- InSnI3 in C2/m, (1 1 0) surface, 8.6 Å slab: HSE06 CBM depth below vacuum 3.3 eV
- Ni8Sn2Sb in Immm, neutral Ni vacancy (10-fold site), 33-atom cell, from the pure elements: PET-OMat-S (machine-learned potential) E_form 0.5 eV
- Hg2TeO4 in P2/c: rev-vdW-DF2 (remark: doubtful) directionally averaged hole effective mass (harmonic mean) 0.719 m_0
- AuAg4 in R-3m, (10-11) surface, 7.4 Å film: vdW-DF-C09 calculated VBM–CBM gap 0.0 eV
- LaAuCu2 in R3m, (11-20) surface, 8.6 Å slab: r²SCAN+rVV10 D(E) averaged from about 0.2 eV below to about 0.2 eV above E_F 0.578 states/eV per atom
- Sc2MnAgC in P4/mmm, neutral manganese vacancy defect, 30-atom host supercell, chemical potentials taken from the elemental phases: r2SCAN (remark: not the ground state) E_form 2.5 eV
- CdHg2Se2Te in Cmc21, (1 0 0) surface, 19.8 Å slab: LDA (remark: doubtful: it includes the strain energy of another functional's geometry) surface energy per unit area 0.2 J m-2
- Bi3Se4 in R-3m: rVV10 D(E) averaged from about 0.4 eV below to about 0.4 eV above E_F 0.406 states/eV per atom
- MgIn2SnO6 in R3, neutral magnesium on the tin site, 40-atom host supercell, chemical potentials taken from the elemental phases: r2SCAN E_form 2.5 eV
- SnSi6C2Ge5 in R3m, Pb substituting for Si (site 5 of 6), 1 in 18: HSE06 substitution energy E_sub 1.5 eV
- SrAgCu in I-4m2: PBEsol lowest optical phonon frequency at Γ (imaginary shown as negative) 69.48 cm^-1
- YAlCO in P63mc, (11-20) surface, 6.9 Å slab: BEEF-vdW calculated VBM–CBM gap 1.3 eV
- MgHg2S3 in Cmc21: LAK average electron effective mass 0.17 m_0
- BeZn2Te3 in P3m1, (11-20) surface, 4.2 Å slab: HSE06 surface energy per unit area 0.2 J m-2
- TaIr2 in P-1: r2SCAN a 3.966 Å, b 4.810 Å, unit cell dimension c 5.523 Å, theoretical density 20.33 g/cm^3, nearest-neighbor distance averaged over all atoms 2.721 Å, mean nearest-neighbour (NN) distance of tantalum for a coordination number of 12 2.810 Å
- Ti4BiN2S in P-6m2: r2SCAN D(E) averaged from about 0.2 eV below to about 0.2 eV above E_F 0.494 states/eV per atom
- La3Cu in P4/mmm, (1 1 0) surface, 12.8 Å slab: r2SCAN D(E) averaged from about 0.2 eV below to about 0.2 eV above E_F 1.339 states/eV per atom
- Hf3TiSe8 in P2/m, sheet, 1 layer: r²SCAN+D3(BJ) ionization potential (IP) 5.7 eV
- Sc2Fe3Ir in R-3m, neutral Sc vacancy, 24-atom cell, from the pure elements: MACE-MPA-0 (machine-learned potential) E_form 3.2 eV
- AlP in P42/mnm, (001) surface, 3.9 Å film: HSE06 CBM depth below vacuum 3.3 eV
- Ru9Zn7Sb8 in Fm-3m, tin substitutional on antimony (4-fold site), 1-in-8 replacement: PET-MAD-S 1.6 (machine-learned potential) substitution energy E_sub 0.3 eV
- Cr4Al5 in I4/mmm: LDA D(E) averaged from about 0.4 eV below to about 0.4 eV above E_F 1.088 states/eV per atom, spin polarization P close to the Fermi level -3.00 %, maximum atom-resolved spin moment 0.348 Bohr magnetons
- ordered In0.2Ga0.8P0.8As0.2 in R3m, (11-20) surface, 3.9 Å slab: r2SCAN surface energy per unit area 0.6 J m-2
- RhSn2 in I4/mcm, In substituting for Sn, 1 in 16: r²SCAN+rVV10+SOC D(E) averaged from about 0.4 eV below to about 0.4 eV above E_F 0.363 states/eV per atom
- La5Pb3Sb in P63/mcm, neutral lead vacancy defect, 36-atom host supercell, chemical potentials taken from the elemental phases: SOGGA (remark: doubtful: it includes the strain energy of another functional's geometry) E_form 2.6 eV
- V6CrMo3Al2 in I4mm: PBEsol volume per atom 14 Å³/atom
- MgLa2Cu3Zn4 in P-4m2, neutral copper on the zinc site (site 3 of 3), 30-atom host supercell, chemical potentials taken from the elemental phases: MACE-MPA-0 (machine-learned potential) E_form 0.2 eV
- ordered Pt3Ge1.5Si0.5 in Amm2: PET-OMat-S (machine-learned potential) lowest optical phonon frequency at Γ (imaginary shown as negative) 52.48 cm^-1
- NbV4Pt5 in P4/mmm, (101) surface, 10.7 Å film: HSE06 calculated VBM–CBM gap 0.0 eV
- MoPt2-type WPt2, (0 1 0) surface, 3.9 Å slab: r²SCAN+SOC surface energy per unit area 2.8 J m-2
- KNbO3 in Amm2, S substituting for O (5-fold site), 16.7% S: HSE06 calculated largest gap near E_F 2.119 eV, calculated energy of the lowest unoccupied state relative to the highest occupied state 2.119 eV
- Pt4Cu in C2/m, Fe substituting for Cu, 1 in 6: PBEsol spin polarization P close to the Fermi level -3.62 %, total magnetic moment per cell 4.618 Bohr magnetons, maximum atom-resolved spin moment 3.189 Bohr magnetons